Simulation summary

Pca2_1 Hf0.5Zr0.5O2 (111) slab in vacuum (5 cation layers), c-axis polarization, alternating hafnium and zirconium planes, uptake of 2 H2O per face, negative face gaining 1 H⁺ from the positive face, both per 45 Å² cell by r2SCAN+rVV10 (remark: not checked against measurements; sensitive to the arrangement of H) → vacuum level difference between the polar faces (positive minus negative) -0.06 eV, ΔIP vs. bare film (bulk VBM reference, mean of both surfaces) -1.08 eV
In-doped rocksalt AlN with 16.7% of the cation sites substituted, no applied stress, one SQS realization with cell contents Al40In8N48 by r²SCAN (remark: the same calculation in r2SCAN+rVV10 missed its lab check) → ΔE relative to wurtzite 467.0 meV per formula unit
perovskite CdZrO3, stress-free, space group R3c, pseudocubic axes a ≤ b ≤ c by LDA (remark: not checked against measurements) → site-averaged Zr polar displacement δa 0.106 Å, mean polar displacement Δ_Zr along b 0.106 Å, average polar shift of Zr in the c direction 0.105 Å, ionic polarization calculated from formal charges 47.1 μC/cm²
amorphous indium-zinc oxide (2:1 In:Zn), In atom (bonded to 6 O; 3.42 Å from the defect) at an O vacancy holding one H (charge -1; as H on metal; the missing O was bonded to 3 In and 1 Zn; nearest metals In at 1.8 Å, In at 2.0 Å, Zn at 2.1 Å, In at 3.2 Å and In at 3.4 Å) by r²SCAN (remark: such values missed their lab check, which had only other elements; a learned potential made the glass; it may ionize in a larger cell; metals trap two of the electrons, and in HSE06 such forms are almost never as stable as charge +1; includes a lasting rearrangement of the glass) → ¹¹⁵In C_Q 144 MHz, ηQ 0.39
amorphous In-Ga-Zn oxide (In:Ga:Zn = 1:1:2), O atom (neighbours Ga at 1.87 Å (which has 4 O), In at 2.09 Å (6 O), Zn at 2.12 Å (4 O), In at 2.29 Å (6 O); 3.66 Å from the defect) at interstitial H (charge -1; as H on metal; nearest metals Ga at 1.6 Å, Zn at 2.1 Å, Ga at 2.6 Å, Zn at 2.7 Å and Ga at 3.1 Å) by HSE06 ΔSCF on r2SCAN geometries (remark: not checked against measurements; a learned potential made the glass; usually not the lowest form at this charge; without the cell's charged background, about 0.2 eV higher per unit of positive charge) → O 1s core-level shift (CLS) from the mean O binding energy in the pristine film -0.04 eV
near-interfacial O vacancy in the am-Al2O3/ZnO(11-20) heterostructure, 0.5 Å into the amorphous Al2O3 from interface 1, total charge +1, reaction: H in the O vacancy → the vacancy + H on a nearby anion by HSE06 (remark: one path at one site in one model; not checked against measurements) → barrier for the forward reaction 2.65 eV, energy of the transition state relative to the final state 0.74 eV, reaction energy 1.91 eV
gaseous MnI(CO)2, name: dicarbonyliodomanganese by ωB97X-D3(BJ) → Hirshfeld charge of the manganese atom 0.21 e, Hirshfeld charge of the iodine atom -0.29 e, Hirshfeld fragment charge of each CO ligand 0.04 e, integrated spin density on the Mn atom (Hirshfeld partitioning) 3.98, integrated spin density on the I atom (Hirshfeld partitioning) 0.12, Hirshfeld spin per CO -0.05
Si–O cleavage by H3PO4 at Si(OH)2-O in the Si(OH)2O(SiH2O) ring (strained-SiO2 cluster model, aqueous), microsolvated by 3 extra waters, 1 mol/L etchant, associative route by r2SCAN-D4/SMD//B3LYP-D4 (remark: this method missed its lab check; the change with temperature is unreliable) → log10 of the Eyring rate constant per bond (s⁻¹) at 80 °C and 1 M etchant 8.6, log10 of the Eyring rate constant per bond (s⁻¹) at 160 °C and 1 M etchant 7.4
gaseous SiH3(SMe), name: (methanethiolato)silane by B2GP-PLYP-D3(BJ)//ωB97X-D3(BJ) (remark: not checked against measurements) → IE_v 9.17 eV, adiabatic ionization potential 8.87 eV
P_Si at a Si dangling-bond site backed by three Si atoms near the Si(001)/HfO2 interface, 0.7 Å from the bottom HfO2/Si(001) interface (interface 2), on the Si side by HSE06 (remark: one site in one model) → total spin moment in charge state 0 0.00 Bohr magnetons, P–Si bond length, the shortest bond of the P atom, in charge state 0 2.287 Å, intrinsic atomic orbital charge, P atom, q = 0 -0.34 e
Si-I, Zr at a substitutional site, neutral charge state, relaxed off-site Zr configuration by HSE06 (partly with r2SCAN force constants) + T-matrix and Boltzmann transport (remark: the same calculation in r2SCAN missed its lab check; from a small supercell, whose images affect the defect strongly) → lattice thermal conductivity at 300 K for a defect concentration of 1 × 10¹⁷ cm⁻³ 173 W/mK, phonon thermal conductivity at 300 K and a defect density of 1 × 10¹⁸ cm⁻³ 165 W/mK, phonon contribution to the thermal conductivity at 300 K with 1 × 10¹⁹ defects per cm³ 128 W/mK, lattice heat conductivity for 1 × 10²⁰ defects per cubic centimetre at 300 K 64.2 W/mK
gaseous Ti(OEt), name: ethoxotitanium by r2SCAN-D4//ωB97X-D3(BJ) (remark: not checked against measurements) → vertical detachment energy of the anion 0.62 eV
amorphous HfO2 with 6.7 OH/nm², reaction O-H* + HfCp(NMe2)3 → O-Hf(C5H5)(NMe2)2* + HNMe2 (HfCp(NMe2)3 = (cyclopentadienyl)tris(dimethylamido)hafnium) at a full inhibitor layer of trimethoxy(propyl)silane (bound by Si(nPr)(OMe)3 + H* → SiC5H13O2* + CH4O; 2.5 per nm²), less one molecule per cell,, 1.19 nm² periodic slab, gas held at 10 Pa by transition-state theory on r2SCAN+rVV10 (remark: not checked against measurements; one patch of a glass that a learned potential made; with estimated vibrations) → lg(r_net / s⁻¹) per site, competing pathways excluded, T = 150 °C -12.1, lg(r_net / s⁻¹) per site, competing pathways excluded, T = 250 °C -10.8, lg(r_net / s⁻¹) per site, competing pathways excluded, T = 350 °C -9.9
gas-phase reaction SeH(NiPr2) → SeH(NHiPr) + propene by ωB97M(2)//PBE0-D3(BJ) (remark: not checked against measurements) → single-step enthalpy barrier at 298 K 268.2 kJ/mol
hydroxyl-covered anatase TiO2(001) with a terminal OH density of 4.7 × 10¹⁴ cm⁻², intact adsorbed EtSH, coverage 0.78 × 10¹⁴ cm⁻² by r2SCAN on r2SCAN+rVV10 geometries (remark: the real surface's full reconstruction is left out) → adsorbate-induced VL shift vs. the surface before adsorption -0.48 eV
initially clean Cu(110) after adsorption of 5.6 O atoms per nm², surface unit cell of 0.72 nm² by r2SCAN+rVV10 (remark: a rebuilt layer, which a real surface needn't reach) → number of severed backbonds in the slab cell 12
peroxide-type STH defect (q = +2) in a-InGaZnO4 (3 K/ps quench), on atoms within a few Å of an O site at the top of the valence band, originally bonded to Ga at 1.86 Å, Zn at 1.88 Å, In at 2.10 Å, Zn at 2.15 Å, Fermi level at the conduction band minimum, against the perfect film by r²SCAN (remark: a learned potential made the glass; not checked against measurements, and a related check on crystals missed; one site in one model) → energy required to form the defect in charge state +2 2.60 eV
a-In–Ga–Zn–O with cation ratio In:Ga:Zn = 2:1:1, O atom (bonded to 2 In and 2 Zn; 2.43 Å from the defect) at interstitial H (charge -1; as H on metal; nearest metals Zn at 1.7 Å, Zn at 1.8 Å, In at 2.1 Å, In at 3.1 Å and In at 3.3 Å) by r²SCAN (remark: such values missed their lab check; a learned potential made the glass; usually not the lowest form at this charge) → ¹⁷O quadrupolar coupling constant C_Q 1.63 MHz, ηQ 0.26
wurtzite BeO with Mg on 41.7% of the cation sites, stress-free, one quasi-random Be28Mg20O48 cell by r²SCAN (remark: not checked against measurements) → lattice constant a 2.974 Å, c-axis lattice constant 4.588 Å
gaseous SiBr(OMe)⁺, doublet, cation of: bromo(methoxo)silicon by ωB97X-D3(BJ) → Si–Br distance 2.130 Å, Si–O distance 1.557 Å, θ_Br-Si-O 119 degrees
the reaction Ir(acac)(CO)2* → Ir(acac)(CO)* + CO* on Ir(111) precovered with 1.2 acac per nm², 1.61 nm² cell, acac: acetylacetonate by r2SCAN+rVV10//rev-vdW-DF2 (remark: the same calculation in rev-vdW-DF2 missed its lab check on clean surfaces' barriers) → reaction barrier measured from the adsorbed reactant 0.54 eV, transition-state energy referenced to the vapor-phase reactant -2.78 eV, transition-state destabilization relative to the clean surface, both energies referenced to the gas (positive = less stable) 0.43 eV
clean Ru(0001), reaction Hf(NEtMe)4 → C12H31HfN4* + H* (by C-H scission; Hf(NEtMe)4 = tetrakis(ethylmethylamido)hafnium) at a full inhibitor layer of ethanol (bound by EtOH → C2H5O* + ½ H2; 5.7 per nm²), less one molecule per cell,, 1.57 nm² periodic slab, gas held at 10 Pa by transition-state theory on rev-vdW-DF2//r2SCAN+rVV10 (remark: not checked against measurements; assumes that the H is carried off; with estimated vibrations) → lg(r_net / s⁻¹) per site, competing pathways excluded, T = 150 °C -10.1, lg(r_net / s⁻¹) per site, competing pathways excluded, T = 250 °C -9.5, lg(r_net / s⁻¹) per site, competing pathways excluded, T = 350 °C -9.0
cubic RuAl in Pm-3m, #221, V_Ru–O complex, O neighbouring 2 Al and 3 Ru, vacancy creation included, O from H2O precursor giving off H2, Ru removed to its elemental phase by PBEsol on rescaled r2SCAN geometries (remark: not checked against measurements) → solution energy without ZPE correction 2.68 eV, solution energy E_sol with r²SCAN ZPE 2.47 eV
interstitial H in amorphous Ga-Zn oxide (Ga:Zn = 1:5), Fermi level at the conduction band minimum, against ½H2 by r²SCAN (remark: a learned potential made the glass; not checked against measurements) → σ(E_f) over sites, q = +1 0.25 eV, RMS deviation of the formation energy from its site average (q = -1, q = -1 limited to hydride configurations) 0.29 eV
bilayer of α-In2Se3-type In2S3 (fourfold side up) on α-In2Se3-type In2S3 (fourfold side down) in AbBcA BcAaB stacking, sites labeled bottom to top, uppercase for anions and lowercase for cations by HSE06 on r2SCAN+rVV10 geometries (remark: not checked against measurements) → E_VBM − E_vac (top-side vacuum, k at 0.39 of Γ→K) -5.974 eV, fraction of the VBM state localized on layer 1 from the bottom 50 %, fraction of the VBM state localized on layer 2 from the bottom 50 %, E_CBM at Γ w.r.t. the vacuum above the top surface -4.062 eV, proportion of the conduction-band-edge state localised in layer 1 from the bottom 50 %, proportion of the conduction-band-edge state localised in layer 2 from the bottom 50 %
dissociative electron attachment to gas-phase RuOCl2 yielding RuCl2⁻ + O by ωB97M-V//ωB97X-D3(BJ) (remark: not checked against measurements; unsure, as CCSD(T) disagrees; a ground state's spin is unsure) → thermodynamic threshold energy at 0 K 1.30 eV
antipolar o-Hf0.5Zr0.5O2 (Pbca) doped with 6.25 cat.% V and with N on 3.12% of the anion sites, no applied stress, one SQS realization with cell contents Hf15Zr15V2O62N2 by r2SCAN+rVV10 (remark: not checked against measurements) → energy relative to the polar orthorhombic Pca2_1 phase -7.4 meV per formula unit
aqueous conversion of [Co(NO2)(H2O)4]⁺ (octahedral, quartet, ligand bound by 2 O) to [Co(NO2)(H2O)5]⁺ (octahedral, quartet, ligand bound by 1 N), balanced by liquid water; ligand, in any protonation state: nitrite by ωB97M-V/SMD//B3LYP-D4 with 12 explicit outer waters and a learned potential's vibrations (remark: not checked against measurements; unsure by about 10 kJ/mol) → Gibbs energy change under standard-state conditions at 25 °C 6.0 kJ/mol
the reaction 1/2 [Cu(iPr-amd)]2(g) + 3 Al(CH3)3(g) + 7/2 H2(g) → CuAl2(s) + Al(iPr-amd)(CH3)2(g) + 7 CH4(g), iPr-amd: N,N'-diisopropylacetamidinate by RPBE//rev-vdW-DF2 (remark: this method missed its lab check, putting depositions too far uphill) → electronic energy change of the reaction, ΔE -7.27 eV, reaction Gibbs energy at 200 °C with all gaseous species at partial pressures of 1 bar -6.62 eV, reaction Gibbs energy at 300 °C with all gaseous species at partial pressures of 1 bar -6.62 eV, reaction Gibbs energy at 400 °C with all gaseous species at partial pressures of 1 bar -6.59 eV
clean AlAs(001)-β2(2×4), reaction 2 As (top layer) → As2(g) + a dimer vacancy (desorption of a group V dimer) at the two atoms of one dimer (bare As and bare As), the dimer is a top one, 2.57 nm² cell by ωB97M-V//r2SCAN+rVV10 (remark: not checked against measurements; for the first to leave a perfect terrace) → ΔE_rxn (separated products) 4.26 eV
isolated neutral Ne–Al diatomic system, spin-polarized (unrestricted), lowest state found by scalar-relativistic r2SCAN → S² expectation value at an internuclear distance of 0.4 Å 0.77, S² expectation value at an internuclear distance of 0.45 Å 0.77, S² expectation value at an internuclear distance of 0.5 Å 0.77, S² expectation value at an internuclear distance of 0.6 Å 0.77, S² expectation value at an internuclear distance of 0.7 Å 0.77, S² expectation value at an internuclear distance of 0.8 Å 0.77
amorphous HfAl2O5, reaction Al-O + HF → Al-F + H-O of one molecule with one Al-O bond, at one 1.85 Å bond picked for a low transition state, with the attacked Al bonded to 5 O, and the leaving O to 3 Al at angles of 95° and 125° to the bond by PBE0-D3(BJ) on r2SCAN+rVV10 geometries (remark: the same calculation in r2SCAN+rVV10 missed its lab check on reaction energies; a learned potential made the glass; other bonds change too; the search is unsure in glasses with a metal; the molecule falls apart with no barrier; the attacked bond doesn't fully break) → ΔEr with respect to the isolated gas molecule and the empty glass host (exothermic if < 0) -0.69 eV